Calculated properties

bare GaP(110), neutral O atom on P's site, 1.25 nm² slab cell; HSE06-D3(BJ)//r²SCAN+rVV10 (remark: r2SCAN+rVV10 missed its lab check; includes a rearrangement of the surface); segregation energy from the sixth atomic layer to the third atomic layer, negative if favourable: 0.00 eV; energy of the atom in the fourth layer relative to the sixth layer: -0.10 eV
wurtzite AlN (P63mc), Be on Al's site next to Mg on Al's site, charge -1, spin 1/2, about Cs symmetry, nucleus: N with 3 Al at 1.84 to 1.87 Å and 1 Mg at 2.01 Å, 3.38 Å from the atom with the most spin, mean of 2 alike; hybrid DFT (HSE06); isotropic part of the nitrogen-14 hyperfine tensor: 1.53 MHz; ¹⁴N dipolar HFCC A_dip (A∥ = A_iso + 2A_dip): 1.51 MHz; site spin magnetisation (Voronoi-cell integration): 0.026 electrons; s contribution to the site's PAW-sphere spin magnetisation: 0.001 electrons; atomic p spin population ρp (PAW sphere): 0.019 electrons
oxidative reaction between the HO2⁻ ion and the Si–H bond of SiH(SiH3)2–H (a molecular model of silicon) in aqueous medium, oxidation via a stepwise pathway, no additional explicit solvent water, etchant at 1 M; PBE0-D3(BJ)/SMD//B3LYP-D4 (remark: this method missed its lab check; the change with temperature is unreliable; with so few waters the barrier may be far off); log10 of the pseudo-first-order Eyring rate constant per bond in s⁻¹ at 80 °C and 1 mol/L etchant: 6.7
gaseous InH3(CO), name: carbonyltrihydridoindium; G0W0@ωB97X-D3(BJ)//ωB97X-D3(BJ); vertical ionization energy from occupied level 1 (counted from the HOMO, degenerate levels as one): 10.4 eV
Bi_i in amorphous Ru72B28, initially placed in the largest voids and relaxed, averaged over sites; DFT (r2SCAN) (remark: this method missed its lab check; a learned potential made the glass; some hops end in hardly any well; single hops understate the barrier to diffusion); Em of the easiest single hop: 2.42 eV
one Ga atom on free-standing monolayer 1T-PtSe2 with two Se vacancies, one in each face and as close as they can be; rev-vdW-DF2 on r²SCAN+rVV10 geometries (remark: not checked against measurements; leaving the opening costs more); Eb for penetration through the sheet, from the landing site: 0.90 eV
cubic BAs (F-43m), Mn on B's site, net spin 4 μB at charge 0 and 5 μB at charge -1; HISS + one-dimensional multiphonon theory with HSE06 coupling (remark: from an extrapolated curve; other routes probably dominate; such values missed their lab check badly, and real capture can be far faster); hole trapping cross-section at room temperature, direct multiphonon mechanism, trap charge -1 before capture: 6.4e-18 cm²
gaseous B(OEt)3, name: triethoxyborane (TEB); G0W0@ωB97X-D3(BJ)//ωB97X-D3(BJ); vertical ionization energy from occupied level 1 (counted from the HOMO, degenerate levels as one): 10.6 eV; vertical ionization energy from occupied level 2 (counted from the HOMO, degenerate levels as one): 11.5 eV; vertical ionization energy from occupied level 3 (counted from the HOMO, degenerate levels as one): 11.9 eV; vertical ionization energy from occupied level 4 (counted from the HOMO, degenerate levels as one): 12.1 eV; vertical ionization energy from occupied level 5 (counted from the HOMO, degenerate levels as one): 13.3 eV; vertical ionization energy from occupied level 6 (counted from the HOMO, degenerate levels as one): 13.8 eV
gaseous NbF4(OiPr), name: tetrafluoro(isopropoxo)niobium; binary-encounter-Bethe (BEB) theory on Hartree-Fock orbitals with an ωB97M-V threshold (remark: not checked against measurements); peak electron-impact total ionization cross section (TICS): 15.1 Å²; peak position of the electron-impact ionization cross section: 102 eV
solid Dy2(C7H11O4)6 (C7H11O4 has SMILES CCOC(=O)C=C([O-])OCC), molecular crystal, SG P-1, 2 f.u./primitive cell; rev-vdW-DF2; average dysprosium–oxygen bond length: 2.380 Å; mean bridged dysprosium–dysprosium distance: 3.933 Å; shortest intermolecular d(O···H): 2.23 Å; shortest intermolecular d(C···H): 2.63 Å; min. intermol. H-H dist.: 2.22 Å
surface reaction CHOH* → COH* + H* over θ-CuAl2(101) (Al/Cu termination); rev-vdW-DF2 (remark: this method missed its lab check); activation energy from the adsorbed reactant: 1.23 eV
amorphous In-Ga oxide (In:Ga = 1:2), O atom (bonded to 3 Ga; 3.78 Å from the defect) at interstitial H (charge -1; as a hydroxyl; nearest metals Ga at 2.4 Å, In at 2.8 Å, Ga at 2.9 Å, Ga at 3.1 Å and Ga at 3.4 Å); LAK on r²SCAN geometries (remark: such values missed their lab check; a learned potential made the glass; metals trap two of the electrons, and in HSE06 such forms are almost never as stable as charge +1); oxygen-17 quadrupolar coupling C_Q: 5.02 MHz
amorphous In-Ga-Zn oxide (In:Ga:Zn = 1:3:6), O atom (bonded to 1 In and 2 Zn; 3.69 Å from the defect) at an O vacancy (charge +2; the missing O was bonded to 4 Zn; nearest metals Zn at 2.4 Å, Zn at 2.8 Å, Zn at 3.0 Å, Zn at 3.1 Å and Ga at 3.6 Å); HSE06 on r²SCAN geometries (remark: such values missed their lab check; a learned potential made the glass; includes a lasting rearrangement of the glass); oxygen-17 quadrupolar coupling C_Q: 5.34 MHz
the reaction Al(CH3)2Cl* → Al(CH3)Cl* + CH3* on Al-terminated RuAl(100) precovered with 1.9 dmbd per nm², 1.61 nm² cell, dmbd: 2,3-dimethylbutadiene; RPBE//rev-vdW-DF2 (remark: the clean surface's cell may differ in width); ΔΔE_TS (covered − clean, each vs. gas phase): 0.87 eV
ferroelectric orthorhombic HfO2, silicon–lanthanum defect pair (Si_Hf–La_Hf), spin-1/2 center with charge 0 and roughly C1 symmetry; PBEsol on HSE06 geometries (remark: a lower, rearranged state exists; the electron may be partly the host's own); total hafnium spin population: -0.01 electrons; total lanthanum spin population: 0.01 electrons; total oxygen spin population: 1.00 electrons; total silicon spin population: 0.00 electrons
OH-terminated α-cristobalite SiO2(101) with 4.9 OH nm⁻² as single silanols, reaction Zr-O-H* + GaMe3 → Zr-O-GaMe2* + CH4 (next cycle's ligand exchange; following O-H* + ZrCl4 → O-ZrCl3* + HCl and then O-ZrCl3* + H2O → O-ZrCl2(OH)* + HCl and then O-ZrCl2(OH)* + H2O → O-ZrCl(OH)2* + HCl and then O-ZrCl(OH)2* + H2O → O-Zr(OH)3* + HCl; the grafted Zr is bonded to one O and one OH of the surface), periodic cell with a 1.63 nm² cross section; rev-vdW-DF2//r²SCAN+rVV10 (remark: not checked against measurements); binding energy of the reactant to the surface (negative if bound): -0.76 eV; E(separated products) − E(separated reactants): -1.38 eV; energy of reaction ΔEr at the most favourable site studied (reactants and products both separated): -1.51 eV; reaction energy ΔE from non-interacting reactants to adsorbed products, desorption not included: -1.48 eV; volatile by-product desorption energy: 0.10 eV